Simulation summary

DFT-LDA gives Pb₂MgSn₂S₅ (R-3m, rhombohedral) a volume of 23.1 Å³ per atom. GGA-PBEsol gives ZrCoSi (Pnma) (+1.2% biaxial strain in the (010) plane) a density of states within about 0.4 eV of the Fermi level of 0.720 states/eV per atom, an energy relative to the unstrained cell of 3.840 meV/atom and a mean in-plane stress, positive in tension of 3.486 GPa. r²SCAN predicts that Ba₃Cr₂O₈ (R-3m, rhombohedral) (+2.25% biaxial strain in the (10-10) plane, other dimensions held) has a net magnetic moment of 0.15 μB per atom. HSE predicts that cubic CsMnCl₃ (+1.5% biaxial strain in the (001) plane) has a largest spin moment on one atom of 4.537 μB. WC gives AuAg (Pm-3m, cubic) a calculated band gap of 0.00 eV. r²SCAN predicts that NiSeO₃ (Pnma, orthorhombic) (-3% biaxial strain in the (001) plane) (remark: not the ground state) has a net magnetic moment of 0.40 μB per atom. LAK predicts that Ta₄CrW₃N₄ (I4mm, tetragonal) (+3% biaxial strain in the (001) plane) has a density of states within about 0.4 eV of the Fermi level of 0.317 states/eV per atom. DD-PBE0 predicts that KInF3 (R-3) has a calculated band gap of 5.56 eV. HSE predicts that Nb₃Cu (P4/nmm, tetragonal) has a volume of 16.5 Å³ per atom. r²SCAN predicts that Ti2VTe4 (P-1) has a density of states within about 0.4 eV of the Fermi level of 0.422 states/eV per atom, a spin polarisation near the Fermi level of 69.89 % and a largest spin moment on one atom of 2.522 μB. rVV10 gives C₅H₁₂Cl₂N₄OZn (P-1, triclinic) (at 6 GPa) a lowest optical phonon at the zone centre (negative if imaginary) of 42.90 cm⁻¹. GGA-PBEsol predicts that Fe₄Pt₃Mn (C2/m, monoclinic) has a density of states within about 0.2 eV of the Fermi level of 0.913 states/eV per atom, a spin polarisation near the Fermi level of -15.53 % and a largest spin moment on one atom of 3.039 μB.